Q: What does one-shot HSE06 on r2SCAN+rVV10 orbitals and geometries give for a freestanding (111)-oriented nonpolar Pbcn Hf0.5Zr0.5O2 thin film with a thickness of 2 cation layers (indexed on a 4.9 × 5.7 × 5.2 Å cell, Hf and Zr in alternate planes, bare) (remark: not checked against measurements; the film left that phase as it relaxed, and what it became depends on the search)?
A: The slab energy in excess of the bulk crystal divided by the total area of both surfaces is 1.212 J/m^2 and the energy measured from that of the bulk P21/c monoclinic structure is 996.7 meV per cation.

Q: What does LDA on r2SCAN+rVV10 geometries give for a free-standing (101) film of 8 cation layers cut from polar orthorhombic (Pca21) HfO2 (polar axis c, with 1 HCl taken up on each face per 36 Å² cell) (remark: not checked against measurements; includes the effect of the field from its faces' net charge; it may have no barrier to the lower form; only metastable)?
A: The surface excess energy per unit area relative to the parent crystal and gaseous HCl at 0 K, averaged over both sides is 0.927 J/m^2, the total energy referenced to the bulk monoclinic (P21/c) crystal and isolated HCl molecules at T = 0 K is 311.8 meV per cation and the integral adsorption energy per HCl, starting from the uncovered film (negative for exothermic uptake) is -2.906 eV.

Task: estimate the one-shot HSE06 on r2SCAN+rVV10 orbitals and geometries result for a vacuum-separated ZrO2 (201) slab containing 3 cation planes and constructed from the antipolar orthorhombic structure (space group Pbca) (indexed on a 10.1 × 5.3 × 5.1 Å cell, bare) (remark: not checked against measurements; the film left that phase as it relaxed, and what it became depends on the search).
Answer: slab energy in excess of the bulk crystal divided by the total area of both surfaces 1.272 J/m^2 and energy measured from that of the bulk P21/c monoclinic structure 1051.0 meV per cation